Task: estimate the DFT (LDA) result for YSc2Al3N6 in Cm.
Answer: calculated smallest direct gap 1.111 eV